PtAl$_{2}$ (platinum dialuminide) (#225), fluorite structure, strained along the (110) plane normal with transverse dimensions clamped
functional: DFT (r2SCAN)
remark: not checked against measurements; in r2SCAN an instability sets in before the peak
ideal strength in uniaxial strain (first peak of the true stress): 25.9 GPa
engineering tensile strain at the peak stress: 24 %
ratio of the ideal strength to the longitudinal modulus: 0.127

TiAl (titanium aluminide) (#123), L1_0 structure, uniaxial strain normal to (110), lateral lattice fixed
functional: DFT (r2SCAN)
remark: not checked against measurements; in r2SCAN an instability sets in before the peak
ideal strength in uniaxial strain (first peak of the true stress): 21.0 GPa
engineering tensile strain at the peak stress: 30 %
ratio of the ideal strength to the longitudinal modulus: 0.098